First-principles data

amorphous Ga-Zn oxide (Ga:Zn = 1:2), O atom (neighbours Ga at 1.84 Å (which has 4 O), Zn at 1.89 Å (4 O), Zn at 1.94 Å (4 O)), defect-free, quenched sample 5, 1 eV broadening, energy scale calibrated to ZnO's measured peak by LAK with a full core hole on r2SCAN geometries (remark: such values missed their lab check; a learned potential made the glass) -> leading-edge position of the O K-edge XAS at σ$_{abs}$ = 0.25 Mb 532.16 eV, absorption-weighted mean photon energy ⟨E⟩ at the O K edge from 528 to 548 eV 538.44 eV, O K-edge XAS peak position (1st of 3 peaks) 534.4 eV, O K-edge NEXAFS peak energy (2nd peak out of 3) 536.2 eV, E$_{peak}$ (O K-edge absorption, peak 3 of 3) 542.6 eV
bixbyite indium sesquioxide, Ga substituting for In complexed with Ga substituting for In, charge +1, spin 1/2, on the In site with 6 O at a mean 2.18 Å and the In site with 6 O at a mean 2.19 Å, about C1 symmetry, nucleus: In with 6 O at 2.13 to 2.21 Å, 2.19 Å from the atom with the most spin by DD-PBE0 on HSE06 geometries (remark: the isotropic part lacks core polarization) -> isotropic hyperfine coupling constant a$_{iso}$ for ¹¹⁵In -113 MHz, ¹¹⁵In dipolar hyperfine coupling T (A∥ = A$_{iso}$ + 2T) -3.12 MHz
bare Si(100), with buckled dimers (p(2×2)), band of the Si-N stretch of N bonded to two C and Si (mixed with the symmetric N-C stretch of CH3 bonded to N; one mode per cell) at the reacting site after the step HfCp(NMe2)3 → Hf(C5H5)(NMe2)2* + NMe2*, 1.2 nm² cell by PBEsol (remark: not checked against measurements; the product may have lower forms) -> IR intensity per cell with the field normal to the surface 4.5 km/mol
HCOOH* → HCO* + OH* on iridium(111) with a preadsorbed acac layer of 1.9 acac per nm², 1.61 nm² cell, acac: acetylacetonate by optB88-vdW//rev-vdW-DF2 (remark: the same calculation in rev-vdW-DF2 missed its lab check on clean surfaces' barriers; any barrier to entering the layer is left out) -> TS energy vs. gas-phase reactant -0.53 eV
amorphous In-Ga-O with In:Ga = 1:5, O atom (bonded to 1 In and 2 Ga; 2.94 Å from the defect) at an O vacancy (charge +2; the missing O was bonded to 1 In and 2 Ga; nearest metals Ga at 2.2 Å, Ga at 2.4 Å, Ga at 2.8 Å, Ga at 2.8 Å and In at 2.9 Å) by r2SCAN (remark: such values missed their lab check; a learned potential made the glass) -> electric quadrupole coupling constant C_Q of the O-17 nucleus 7.07 MHz, asymmetry parameter η of the electric field gradient tensor 0.26
4H-carborundum, P substituting for Si complexed with P substituting for C, on the hexagonal site of C and the quasi-cubic site of Si, net spin 0 μB at charge +2 and 1 μB at charge +1 by HISS (remark: one charge is never the lowest (negative U); the pair isn't bound at some charges; such barriers missed their lab check, and real ones can be far lower) -> classical hole-capture energy barrier from the crossing of the configuration-coordinate curves, initial charge +1 1.27 eV
amorphous In-Ga-Zn oxide (In:Ga:Zn = 2:1:3), O atom (bonded to 1 In and 3 Zn; 3.29 Å from the defect) at interstitial H (charge -1; as H on metal; nearest metals Zn at 1.7 Å, In at 1.9 Å, Zn at 2.9 Å, Zn at 3.4 Å and Ga at 3.5 Å) by r2SCAN (remark: such values missed their lab check; a learned potential made the glass; usually not the lowest form at this charge; includes a lasting rearrangement of the glass) -> electric quadrupole coupling constant C_Q of the O-17 nucleus 3.00 MHz, asymmetry parameter η of the electric field gradient tensor 0.53
α-cristobalite SiO$_{2}$(101) slab bearing 4.9 single silanols (≡Si-OH) per square nanometer of surface, band of the bend of OH bonded to Si (mixed with the Si-O stretch of OH bonded to Si; motion of the slab's own bonds; the 2nd highest in wavenumber of 3 such; one mode per cell) at the reacting site before the step Ge-O-H* + Hf(NMe2)4 → Ge-O-Hf(NMe2)3* + HNMe2 (earlier: GeCl4 binds at O-H and loses Cl as HCl, then H2O replaces the grafted group's Cl with OH, releasing HCl (three times)), 1.6 nm² cell by PBEsol (remark: not checked against measurements; rough, from few k-points) -> sum of the two in-plane components of the infrared intensity per cell 50 km/mol
decomposition of *CH$_{3}$OH to *CH$_{3}$ and *OH on C$_{6}$H$_{6}$-modified Mo(110) (C$_{6}$H$_{6}$ coverage 1.7 nm⁻²), 1.75 nm² cell by rev-vdW-DF2 (remark: this method missed its lab check on clean surfaces' barriers; the program warned about an electronic state; any barrier to entering the layer is left out) -> TS energy vs. gas-phase reactant 0.22 eV
the aqueous oxidation of the Si-H bond of SiH(NH2)2-H (a cluster model of hydrogen-rich nitride or polysilazane) by H2O2, 3 further explicit waters, etchant at 1 mol/L, an alternative to the lowest path found, multistep oxidation by r2SCAN-D4/SMD//B3LYP-D4 (remark: this method missed its lab check) -> activation free energy at 25 °C (largest rise from the reactants or any earlier minimum) 65.8 kJ mol⁻¹
monoclinic HfO2 (P21/c), In on Hf's site next to Lu on Hf's site, net spin 0 μB at charge 0 and 1 μB at charge -1 by HISS (remark: one charge is never the lowest (negative U); one vibration describes it poorly; from an extrapolated curve; such values missed their lab check) -> Huang–Rhys factor for lattice relaxation after the charge-state change -1 → 0, evaluated in charge state 0 42
interstitial H near the interface of Al2O3 on Al0.25Ga0.75N(0001), 2.1 Å into the amorphous Al2O3 from interface 2, the N face, (000-1), of Al0.25Ga0.75N against Al2O3, bonded to 1 O at charge +1, bonded to 2 Al at charge -1 by HSE06 (remark: one site in one model; its depth differs with its charge) -> total spin magnetisation in charge state -1 0.00 μ_B, d(H–Al), shortest bond of the H atom, q = -1 1.652 angstrom, IAO charge on the hydrogen atom (q = -1) -0.29 e
the reaction chd* → cyclo[CH2CHCHCHCHCH]* + H* on Rh(111) precovered with 3.0 CH2CHCH2 per nm², 1.01 nm² cell, chd: 1,3-cyclohexadiene by harmonic transition-state theory on RPBE//rev-vdW-DF2 (remark: the barrier may be too high, as the path starts above the reactants' lowest state; the layer rearranges into a higher form than its reference, and a lower one may exist; any barrier to entering the layer is left out; may be too fast, as any rise to the separated fragments isn't counted) -> log10 of the probability of reaction per impinging gas molecule at 300 °C, provided the layer does not block it -21.7
diamond(111), with one H on each top C atom, after replacing 18.3 H per nm² by Cl, 0.88 nm² cell by r2SCAN+rVV10 (remark: a rebuilt layer, which a real surface needn't reach; this method missed its lab check on level shifts) -> E$_{v}$ of the slab's upper half relative to E$_{vac}$ -5.93 eV, LUMO level of the upper half of the slab relative to vacuum -5.27 eV
gas-phase ligand exchange Pt(CH3)3Cp + Si2H6 → PtH(CH3)2Cp + CH3SiH2SiH3 by ωB97X-D3(BJ) -> length of the newly formed Pt–H bond in the first product 1.54 angstrom, Mayer's bond order for the new platinum-hydrogen bond in the first-listed product 0.86, net atomic charge of Pt in the first product by Hirshfeld partitioning 0.42 e, Si–C internuclear separation for the new bond in the second-listed product 1.88 angstrom, MBO of the newly formed Si–C bond in product 2 1.11, Hirshfeld atomic charge of silicon at the reaction centre in the second product 0.23 e
Cu (Fm-3m), randomly placed Pt atoms on Cu sites, 12.0 per 100 lattice sites, atoms at rest, averaged over directions by LDA + Kubo-Greenwood on PBEsol geometries (remark: spin-orbit coupling, which is left out, would probably raise it) -> residual electrical resistivity 17.3 μΩ·cm, specific residual resistivity of the defects ρ$_{0}$/c 1.4 μΩ cm per % of sites
amorphous In-Ga-O with In:Ga = 1:2, Ga atom (bonded to 5 O; 3.55 Å from the defect) at interstitial H (charge -1; as H on metal; nearest metals Ga at 1.7 Å, In at 1.9 Å, Ga at 3.1 Å, Ga at 3.2 Å and In at 3.2 Å) by r2SCAN (remark: not checked against measurements; a learned potential made the glass; usually not the lowest form at this charge; includes a lasting rearrangement of the glass; without the cell's charged background, about 0.2 eV higher per unit of positive charge; with the core hole its sign may differ) -> initial-state Ga 1s core-level binding energy shift relative to the Ga average in the defect-free film -0.25 eV, change in the atom's initial-state Ga 1s binding energy on introducing the defect 0.03 eV
amorphous phase of In-Ga-Zn-O with 3:1:1 cation stoichiometry, O atom (bonded to 4 In; 2.92 Å from the defect) at interstitial H (charge +1; as a hydroxyl; nearest metals In at 2.5 Å, Ga at 2.6 Å, Zn at 2.6 Å, In at 2.6 Å and In at 2.7 Å) by LAK on r2SCAN geometries (remark: such values missed their lab check; a learned potential made the glass) -> electric quadrupole coupling constant C_Q of the O-17 nucleus 2.12 MHz
V-doped β-Ga$_{2}$O$_{3}$ (C2/m, 1.67% of Ga sites substituted, 6.3×10²⁰ cm⁻³), periodic array of neutral dopants, site beside 6 O, at the undoped r2SCAN lattice, no spin-orbit coupling by LAK on r2SCAN geometries (remark: not checked against measurements) -> calculated average energy of the lowest majority-spin V d gap state above the VB edge 1.95 eV, calculated bottom of the lowest majority-spin V d level in the gap (above the valence band edge) 1.95 eV, calculated top of the lowest majority-spin V d-derived in-gap level above the valence band maximum 1.95 eV, filling of the lowest spin-majority V d state in the bandgap 100 %, share on V of the lowest majority-spin V d level in the gap 87 %
unpassivated (010) face of β-Ga$_{2}$O$_{3}$, ordered monolayer of the alcohol C18H38O (R-OH → RO* + H*, R = octadecyl, H* on a surface anion) by rev-vdW-DF2 (remark: not checked against measurements; the uncoated surface has a lower, rebuilt form; a small difference, which magnifies errors; at one density or more, includes a rearrangement of the surface) -> energy change per molecule added on taking the packing density from 1.46 to 2.91 per nm² (negative if energy is released) -2.8 eV
β-trisilicon tetranitride (P6$_{3}$/m, #176), interstitial Ta atom, net spin 2 μB at charge +1 and 1 μB at charge 0 by DD-r2SCAN -> (+1/0) defect level above the top of the valence band 4.41 eV, (+1/0) defect level below the bottom of the conduction band 2.54 eV
Ru_Al at the Al-terminated θ-CuAl$_{2}$(001)/O-terminated α-quartz SiO$_{2}$(0001) coincidence interface, most stable site, one solute atom per 1.08 nm², matched at 3:5 surface cells, rotated by 15°, SiO2 strained by 3.5% and -0.4% by r2SCAN (remark: an idealized interface, with no sites tried inside the SiO2; the partner has distorted; a lower, rearranged form isn't counted) -> shortest Ru-Al distance from the solute 2.36 angstrom, shortest Ru-Cu distance from the solute 2.83 angstrom, site volume of the Ru solute from Voronoi tessellation 14.3 Å^3
H$_{2}$O$_{2}$/HF(aq) oxidation of Si(OH)$_{3}$-H (Si-H bond), 3 further explicit waters, etchant at 1 mol/L, its parts already together, multistep oxidation by LC-ωPBE-D3(BJ)/SMD//B3LYP-D4 (remark: this method missed its lab check) -> complexation free energy at 25 °C (reactant complex minus separated reactants) 19.7 kJ mol⁻¹, activation free energy ΔG‡ from the isolated reactants to TS1 at 25 °C (H transfer with formation of the Si-O bond) 65.4 kJ mol⁻¹, Gibbs free energy of the intermediate (adduct) relative to the separated reactants at 25 °C 64.7 kJ mol⁻¹, Gibbs free energy of TS2 (H–O formation, Si–H and O–O cleavage, H transfer) relative to the separated reactants at 25 °C 133.8 kJ mol⁻¹, ΔG of the product complex vs. separated reactants (25 °C) -459.7 kJ mol⁻¹
the gas-phase ligand exchange Rh(MeCp)(chd) + AlCl3 → Rh(chd)Cl + Al(MeCp)Cl2, chd: 1,3-cyclohexadiene by PW6B95-D3(BJ)//ωB97X-D3(BJ) (remark: not checked against measurements; one step's saddle wasn't found in DFT) -> ΔH$_{TS}$ (298 K, singlet, step 1 of 2, vs. separated reactants) -22.6 kJ mol⁻¹
HfZrO4 (Cmmm), Ca on Hf's site, with the pure elements as reservoirs by r2SCAN with HSE06 band edges (remark: not checked against measurements) -> formation energy with the Fermi level at midgap 3.38 eV, ground-state defect charge for E$_{F}$ − E$_{V}$ = E$_{g}$/2 -2 e
a free-standing (100) film of 6 cation layers cut from polar orthorhombic (Pca21) HfO2, polar axis c, 1×2 cell, bare, doped with 1 Ca for Hf and 1 O vacancy per 51 Å² cell, dopants in the second cation layer by r2SCAN+rVV10 (remark: this method missed its lab check; includes a move of the O vacancy to the surface; the doped film is only metastable with the dopants in the middle; includes a rearrangement of a face with the dopants in the middle) -> E$_{seg}$(Ca) vs. slab center, negative means segregation is favored -0.747 eV per Ca
nitrogen on the oxygen site near the interface of a-SiO$_{2}$ on a-InGaZnO$_{4}$, 3.0 Å into the amorphous InGaZnO4 from interface 1 by TASK (remark: one site in one model; shallow levels aren't counted; includes a wider rearrangement of the stack) -> most stable defect charge state with the Fermi energy at the amorphous InGaZnO$_{4}$ valence-band edge 5 e, defect charge state with the Fermi level at the conduction band edge of amorphous InGaZnO$_{4}$ -1 e
the aqueous cleavage of the Zn-O bond of Zn(OH)(H2O)2-OZn(OH)(H2O)2 (a cluster model of an oxide of In, Ga, Zn or Sn, such as IGZO or ITO) by acid hydrolysis with H3O⁺, 3 further explicit waters, etchant at 1 mol/L, hydrolysis by r2SCAN-D4/SMD//B3LYP-D4 (remark: this method missed its lab check; the metal has fewer neighbors than in many solids, so may react far more easily than its film; the metal may hold too few waters; ωB97M-V's barriers on metals are below measured ones; forms with a further bridge, which can be much lower, were left out) -> activation free energy at 25 °C (largest rise from the reactants or any earlier minimum) 33.0 kJ mol⁻¹, log10 k (Eyring, per bond, k in s⁻¹, 25 °C, 1 M etchant) 7.0
interstitial O near the HfSiO$_{4}$/Si(001) interface, 7.8 Å into the Si from interface 2, the lower (001) face of Si against HfSiO4, bonded to 2 Si at charge 0, Fermi level at the VBM of Si, against O2 molecules by HISS (remark: one site in one model; not converged with the cell's size; not checked against measurements) -> defect formation energy in charge state 0 -3.01 eV
rhombohedral lanthanum aluminum oxide, interstitial As atom, in the growth that favours it most, with chemical potentials relative to the elements of 0 eV for As by r2SCAN with HSE06 band edges (remark: a lower state may be missing; not checked against measurements) -> E$_{f}$(q = +3, E$_{F}$ = E$_{VBM}$) 1.11 eV, E$_{f}$(q = +2, E$_{F}$ = E$_{VBM}$) 3.67 eV, E$_{f}$(q = +1, E$_{F}$ = E$_{VBM}$) 6.01 eV, E$_{f}$(q = -1, E$_{F}$ = E$_{VBM}$) 13.92 eV, formation energy with the Fermi level at midgap 8.67 eV
wurtzite aluminium nitride, Zr substituting for Al complexed with C substituting for N, charge +1, spin 1/2, about C3v symmetry, nucleus: Zr with 3 N at 2.04 Å and 1 C at 2.10 Å, part of the defect, 2.1 Å from the atom with the most spin by r2SCAN on HSE06 geometries (remark: the isotropic part lacks core polarization; in a test radical the isotropic part was over 25% off the all-electron value) -> ⁹¹Zr anisotropic hyperfine coupling constant b (A∥ = a + 2b) -21.8 MHz
F on O's site in amorphous Ga-Zn oxide (Ga:Zn = 1:5), at an O site originally bonded to Zn at 1.82 Å, Zn at 2.05 Å, Zn at 2.12 Å, Zn at 2.18 Å, Fermi level at the conduction band minimum, against ½F2 and ½O2 by HISS (remark: a learned potential made the glass; not checked against measurements; one site in one model) -> formation energy in charge state +1 -0.81 eV